BiGaSe3 in P21/m, (010) surface, 15.6 Å film | EV93 (remark: doubtful: the cells may differ in a second way, such as a distortion that only some of them made, so their differences needn't come from the stated change) | ionization potential: 4.84 eV
Ca2Nb2O7 in C2/m, (110) surface, 16.4 Å film | HSE06 | ionization potential: 7.68 eV
VTeI in P21/m, two-dimensional (2D) nanosheet, thickness 1 layer | MVS | ionization potential: 5.38 eV
Al4PAsSb2 in Cm, (010) surface, 6.2 Å film | HSEsol | ionization potential: 5.66 eV
SiSe in Cmc21, sheet, 3 layers | HSE06+D3 (remark: doubtful) | ionization potential: 4.90 eV
Pb4Cd2S3Se3 in C2/m, (010) surface plane, d_slab = 18.5 Å | LDA | ionization potential: 4.61 eV
cesium lead bromide in Cmcm, (100) surface plane, d_slab = 8.9 Å | HSE06 | ionization potential: 6.06 eV [observed: CsPbBr3 (orthorhombic perovskite, Pnma): ionisation energy 5.3 eV (polycrystalline film, measured in air, photoelectron spectroscopy in air)]
lithium magnesium indium oxide LiMgInO3 in Imm2, (010) surface plane, d_slab = 8.6 Å | SCAN | ionization potential: 5.67 eV
Ba4SSe3 in R-3m, (11-20) surface, 11.5 Å film | r2SCAN+D4 | ionization potential: 3.90 eV
Li2SrAsH in Cmcm, (100) surface plane, d_slab = 4.2 Å | HISS | ionization potential: 4.05 eV
mercury zinc telluride Hg3Zn2Te5 in I-4m2, (100) surface plane, d_slab = 4.5 Å | PBEsol | ionization potential: 5.03 eV
BeZn4Se3Te2 in Imm2, (100) surface plane, d_slab = 4.0 Å | LDA | ionization potential: 5.59 eV